First-principles data

strained cells' levels (r2SCAN, without spin-orbit coupling) predicts that PbCu₂O₂ in C2/c (temperature: 600, bands: hse06, carriers: holes, doping: 19) has a hole deformation potential of 1.3 eV.
strained cells' levels (r2SCAN, without spin-orbit coupling) gives ZrGeTe₄ in Cmc2₁ a hole deformation potential of 1.9 eV.
strained cells' levels (r2SCAN, without spin-orbit coupling) gives TiGe2O6 in P42/mnm (temperature: 900, bands: hse06, carriers: holes, doping: 19) a hole deformation potential of 0.5 eV.
strained cells' levels (r2SCAN, without spin-orbit coupling) gives Bi₃InSe₆ in R3m a hole deformation potential of 4.3 eV.